{"compound": "subsurface O_i at the Si-terminated C49-TiSi2(021) surface", "system": "axes a < c < b, the most weakly bound atom of an adsorbed layer of 4.9 O atoms/nm² (4 per cell), with the others left on the surface, most stable site up to 2.37 Å deep", "method": "RPBE on rescaled rev-vdW-DF2 geometries", "remark": "the same calculation in rev-vdW-DF2 missed its lab check on pure metals; the real surface would probably be partly covered by its own adatoms", "ΔE relative to on-surface O [eV]": 1.97}
{"compound": "O occupying a subsurface interstitial site under ferromagnetic Ni(111)", "system": "oxygen overlayer of 4.2 atoms/nm² (2 per cell), most loosely bound atom at its most stable interstitial site within a depth of 2.15 Å, others left adsorbed", "method": "r2SCAN+rVV10 on rescaled rev-vdW-DF2 geometries", "remark": "the same calculation in rev-vdW-DF2 missed its lab check on pure metals", "ΔE relative to on-surface O [eV]": 2.63}
{"compound": "subsurface oxygen occupying an interstitial position in Si-terminated PtSi(011)", "system": "b shortest, c longest (b < a < c), O layer of 5.1 nm⁻², 4 per cell, least tightly bound atom in the most stable site at depth ≤ 2.37 Å, with the others still on the surface", "method": "RPBE on rescaled rev-vdW-DF2 geometries", "remark": "the same calculation in rev-vdW-DF2 missed its lab check on pure metals; the layer reconstructs the surface, and other reconstructions may be lower; a whole plane shifted sideways, so it may depend on the slab's size; metastable, as a structure with a displaced host atom lies over 1 eV lower", "ΔE relative to on-surface O [eV]": 2.79}
{"compound": "interstitial O atom in the subsurface layers of the Al/Ru-terminated RuAl(110) slab", "system": "oxygen overlayer of 10.5 atoms/nm² (8 per cell), most loosely bound atom at its most stable interstitial site within a depth of 2.15 Å, others left adsorbed", "method": "rev-vdW-DF2", "remark": "this method missed its lab check on pure metals", "ΔE relative to on-surface O [eV]": 0.74}